First-principles data

Formula & Case & Theory & Remark & Highest occupied level with respect to that of the wurtzite film, using the anions for alignment [eV] & Lowest unoccupied level with respect to that of the wurtzite film, using the anions for alignment [eV] \\
\hline
layered hexagonal (held flat) GaN with Sc on 25% of the cation sites & clamped to the wurtzite phase's (0001) plane at +1% biaxial strain, one quasi-random Ga36Sc12N48 cell & HSE06 on r2SCAN+rVV10 geometries & not checked against measurements & 0.70 & 0.29 \\
In-doped layered hexagonal AlN (33.3% of cation sites, layers held flat) & epitaxial constraint: wurtzite-phase (0001), biaxial strain +3%, single quasirandom configuration, Al32In16N48 & HSE06 on r2SCAN+rVV10 geometries & not checked against measurements & 0.64 & 0.48 \\